DFT results

formula; case; functional; remark; result
cubic diamond (carbon); defect pair of substitutional Al and substitutional O, charge -2, spin 1/2, about C1 symmetry, nucleus: Al with 1 O at 1.64 Å and 4 C at 1.81 to 2.21 Å, part of the defect, 2.5 Å from the atom with the most spin; DD-PBE0 on HSE06 geometries; the isotropic part lacks core polarization; "isotropic ²⁷Al HFCC -7.87 MHz; b(²⁷Al) = (A∥ − A_iso)/2 1.45 MHz"
bare β-Ga2O3 (010) surface; "surface Ga atom (bonded to H and 3 O; 0.2 Å above the adsorbate-free surface's top heavy atom) beside reacted SiH3(NiPr2) (split into C6H16NSi (on Ga and O) and H (on Ga)), coverage 0.73 per nm²"; r²SCAN on r²SCAN+rVV10 geometries; "the surface is metastable, as it has a lower form; other products may be lower"; "ground-state q_Bader(Ga) 1.60 e; net Bader charge of the core-ionized gallium atom, core-hole charge included 1.97 e"
bare monoclinic HfO2(001); F atom (bonded to Hf of the surface) of reacted F2 (split into 2 × F (on Hf)), coverage 0.95 per nm²; HSE06 ΔSCF on r²SCAN+rVV10 geometries; "not checked against measurements; the surface is metastable, as it has a lower form; other products may be lower"; BE(F 1s) − BE(F 1s, F bonded to F in F2 gas) -6.90 eV
clean (110) surface of tungsten; "surface W atom (bonded to 10 W, and to 2 C of the adsorbate; 0.1 Å above the adsorbate-free surface's top heavy atom; one of 2 alike) beside intact adsorbed benzaldehyde, coverage 0.88 per nm²"; RPBE ΔSCF on r²SCAN+rVV10 geometries; its lab check passed, but had no case like this; "binding energy of the W 4f7/2 photoemission line (zero at the Fermi level, calibrated using one measured line) 31.27 eV; EB(W 4f7/2) − EB(substrate W 4f7/2) -0.12 eV"